Compound & Case & Method & Remark & in-plane IR intensity per cell (x + y) [km/mol] \\
\hline
(101) surface of α-cristobalite SiO$_2$ with 4.9 Q³ silanols/nm² & band of the O-H stretch of weakly hydrogen-bonded OH bonded to Si (the lower in wavenumber of 2 such; 3 modes per cell) at the reacting site before the step O-H* + Hf(OiPr)4 → O-Hf(OiPr)3* + iPrOH, 1.6 nm² cell & DFT (PBEsol) & not checked against measurements; rough, from few k-points & 1600 \\